Simulation summary

When NiPd₆Zn₂Tl [P4/nmm, no. 129] is calculated with r2SCAN, the ΔHf is -0.34 eV atom⁻¹.

When Li₁₀Mn₂O₇ [C2, no. 5] is calculated with PBE, the ΔHf is -1.71 eV atom⁻¹.

When HgAuSF [P2₁/c, no. 14] is calculated with r²SCAN+D4, the ΔHf is -0.69 eV atom⁻¹.

When CsLuSe₂ [R3̄m, no. 166] is calculated with r2SCAN, the ΔHf is -1.95 eV atom⁻¹.

When MgGeB₂O₆ [C2/c, no. 15] is calculated with r2SCAN, the ΔHf is -2.42 eV atom⁻¹.

When platinum diselenide [P3̄m1, no. 164] is calculated with r2SCAN, the ΔHf is -0.46 eV atom⁻¹.

We ran r2SCAN on tetragonal MnV₂O₄ [I4₁/amd, no. 141] and found that its ΔHf is -2.47 eV atom⁻¹.

We ran r2SCAN on Mn₂VO₆ [P4₂/mnm, no. 136] and found that its ΔHf is -2.23 eV atom⁻¹.

When Lu₃Zn₃Ge₂TaO₁₄ [P321, no. 150] is calculated with HSE06, the ΔHf is -2.49 eV atom⁻¹.

When KIr₂Ga₂ [I4/mmm, no. 139] is calculated with r2SCAN, the ΔHf is -0.21 eV atom⁻¹.

When LiAs₅O₁₂ [P2₁/m, no. 11] is calculated with PBEsol, the ΔHf is -1.31 eV atom⁻¹.

When LiUOsO₆ [P3̄1c, no. 163] is calculated with r2SCAN, the ΔHf is -2.26 eV atom⁻¹.

We ran r²SCAN+rVV10 on ZrNb₄ [P4/nmm, no. 129] and found that its ΔHf is 0.03 eV atom⁻¹.

Measurements on MnO (manganosite, Fm-3m) find a formation enthalpy of -92 kcal/mol (298 K). We ran r²SCAN+U on MnO [Pmmn] and found that its ΔHf is -1.88 eV atom⁻¹.

We ran r²SCAN+U on Na2NiRhO6 [R3] and found that its ΔHf is -1.06 eV atom⁻¹.

When SrCaAu2Si2 [P-3m1] is calculated with r2SCAN, the ΔHf is -0.70 eV atom⁻¹.

When CsAuCd₂P₂ [C2/m, no. 12] is calculated with r²SCAN+rVV10, the ΔHf is -0.32 eV atom⁻¹.

When ZrTi3Rh4 [Cmmm] is calculated with r2SCAN, the ΔHf is -0.81 eV atom⁻¹.

We ran r2SCAN on K₃GdCu₂S₄ [R3̄m, no. 166] and found that its ΔHf is -1.36 eV atom⁻¹.

When ZrFeSi3 [Cmmm] is calculated with PBE, the ΔHf is -0.54 eV atom⁻¹.

We ran r2SCAN on LiNiRhCl₆ [R3, no. 146] and found that its ΔHf is -1.22 eV atom⁻¹.

We ran HSEsol on LiCd₂AlS₄ [Pm, no. 6] and found that its ΔHf is -1.04 eV atom⁻¹.

We ran r2SCAN on RbSO₄F [P1̄, no. 2] and found that its ΔHf is -1.42 eV atom⁻¹.

We ran r²SCAN+rVV10 on cesium magnesium tribromide [P6₃/mmc, no. 194] and found that its ΔHf is -1.91 eV atom⁻¹.